crystal & case & functional & remark & lowest of three N normal-mode frequencies (imaginary), host fixed [cm⁻¹] & middle of the three N normal-mode frequencies in a rigid host [cm⁻¹] & N vibrational frequency (frozen host, highest of three modes) [cm⁻¹] \\
\hline
additional N atom in a-W64B20N16 & in one cell, at the highest saddle of the easiest endless path, with nearby atoms B 1.41, W 2.02, W 2.06 Å away & r2SCAN meta-GGA & a learned potential made the glass & 99 & 430 & 828 \\